DFT results

| Crystal | System | Theory | Remark | Result |
|---|---|---|---|---|
| 4H-SiC | germanium-hydrogen pair (Ge_Si–H_i), on the quasi-cubic site of Si, net spin 0 μB at charge +1 and 1 μB at charge 0, in a metastable form at charge +1 | HISS | one charge is never the lowest (negative U); one vibration describes it poorly; such barriers missed their lab check, and real ones can be far lower | hole capture barrier Eb (classical, CCD, initial charge state q = 0) 0.03 eV |
| amorphous SiO2 surface at a coverage of 4.1 OH per nm² | Sn atom (in Cl2Sn; bonded to 2 Cl, and to 2 O of the surface) of the adsorbed product of the step O-H* + O-SnCl3* → (O)2SnCl2* + HCl (earlier: SnCl4 binds at O-H and loses Cl as HCl), coverage 0.69 per nm² | HSE06 ΔSCF on r2SCAN+rVV10 geometries | its lab check passed, but had no case like this; one small patch, and a learned potential made the glass; the surface is metastable, as it has a lower form; its calibration, in a metal, may not carry over; the product may have lower forms | Sn 3d5/2 core ionization energy (relative to the vacuum level of the surface with no adsorbate, calibrated using one experimental peak) 494.19 eV |
| reaction Ti(N(CH3)2)2Cl2* → Ti(N(CH3)2)2Cl* + Cl* on Si-terminated C54-TiSi2(111) precovered with 5.1 I per nm² | 1.36 nm² cell | optB88-vdW//rev-vdW-DF2 | the same calculation in rev-vdW-DF2 missed its lab check on clean surfaces' barriers; the barrier may be too high, as the path starts above the reactants' lowest state; the layer rearranges into a higher form than its reference, and a lower one may exist | ETS − EIS, with the adsorbed reactant as initial state 0.36 eV |
| α-Al2O3 | substitutional tantalum impurity at the aluminum site, charge +1, spin 1/2, about C1 symmetry, nucleus: O with 3 Al at 1.85 to 1.99 Å and 1 Ta at 2.01 Å, 2.01 Å from the atom with the most spin | HSE06 hybrid DFT | - | isotropic ¹⁷O HFCC 0.32 MHz; ¹⁷O dipolar hyperfine coupling T (A∥ = a_iso + 2T) -7.43 MHz; ¹⁷O quadrupolar coupling constant CQ 2.65 MHz; EFG asymmetry (Vxx − Vyy)/Vzz 0.81; site spin magnetisation (Voronoi-cell integration) 0.068 electrons; site-projected net spin of p character (PAW sphere) 0.019 electrons |
| reaction AlH2(N(CH3)3)* → AlH(N(CH3)3)* + H* on Al/Cu-terminated θ-CuAl2(101) | - | RPBE//rev-vdW-DF2 | - | ETS − EIS, with the adsorbed reactant as initial state 0.22 eV |
| clean GaAs(110) | reaction PH3(g) → PH2* + H* (dissociative adsorption; PH2 goes to the Ga atom and H to the As atom) at two top atoms that face each other across a trough (bare Ga and bare As), 1.35 nm² cell | transition-state theory on ωB97M-V//r2SCAN+rVV10 | r2SCAN+rVV10 missed its lab check on barriers | log10 of the reaction rate per free site in s⁻¹ from the gas at 1 Torr and 400 °C 1.2; log10 of the reaction rate per free site in s⁻¹ from the gas at 1 Torr and 550 °C 1.4; log10 of the reaction rate per free site in s⁻¹ from the gas at 1 Torr and 700 °C 1.6; log10(k/s⁻¹) from the adsorbed state at 400 °C 6.1; log10(k/s⁻¹) from the adsorbed state at 550 °C 7.2; log10(k/s⁻¹) from the adsorbed state at 700 °C 8.0 |
| one V atom on a free-standing 1H-MoSe2 sheet with an O impurity on one Se site of the upper surface | - | HSE06+rVV10 on r2SCAN+rVV10 geometries | the same calculation in r2SCAN+rVV10 missed its lab check | penetration transition-state energy vs. free atom 0.09 eV; energy change from an adatom on the pristine sheet to the transition state for crossing the sheet 1.69 eV |
| short-circuited Mo(110)/wurtzite Al0.67Sc0.33N(0001)/Mo(110) capacitor | 8 cation planes thick, ordered alloy with zigzag chains of the rarer cation, bcc Mo strained to fit the film, abrupt single-domain model, with 1/3 H added for each outermost cation at its top interface, at the top electrode | LDA on r2SCAN+rVV10 geometries | the same calculation in r2SCAN+rVV10 missed its lab check; includes any change in the interface's bonding | ΔΦB for electrons (P away from electrode − P toward electrode) -0.28 eV |
| c-In2O3 | zinc-fluorine pair (Zn_In–F_i), in its lowest form at each charge | HSE06 hybrid DFT | not checked against measurements | trace of the relaxation volume tensor for q = -1, EF at the VBM 4.4 Å3; trace of the relaxation volume tensor for q = -1, EF at the CBM -1.5 Å3 |
| Si | gold-iron pair (Au_Si–Fe_i), charge +1, spin 1, about Cs symmetry, nucleus: Si with 3 Si at 2.34 to 2.35 Å, 1 Au at 2.48 Å and 1 Fe at 2.85 Å, 2.85 Å from the atom with the most spin | DD-PBE0 on HSE06 geometries | may be spin-contaminated | site spin magnetisation (Voronoi-cell integration) -0.161 electrons |
| heavily mercury-doped InP (F-43m, 1.2×10²¹ dopant atoms/cm³ on 6.25% of the indium sites) | periodic array of neutral dopants, at the undoped r2SCAN+rVV10 lattice, no spin-orbit coupling | TASK on r2SCAN geometries | not checked against measurements | Fermi level position below the VBM in a rigid-band model of the undoped host with the same number of holes 0.286 eV; DOS at the Fermi level in the rigid-band approximation (undoped host, same hole density) 6.8e+21 per eV per cm³ |
| β-Si3N4(0001) with 6.0 NH2/nm² and 6.0 NH/nm² | band of the symmetric N-H stretch of hydrogen-bonded NH2 bonded to Si (one mode per cell) at the reacting site after the step Ru(chd)(CO)3 → Ru(chd)(CO)2* + CO (chd = 1,3-cyclohexadiene), 1.5 nm² cell | r2SCAN+rVV10 | the product may have lower forms | mean length of the bonds involved in the stretch 1.008 Å; Cartesian harmonic force constant k coupling the two atoms along their bond 42.9 eV/Å²; hydrogen-bonding distance H···N/O 2.20 Å |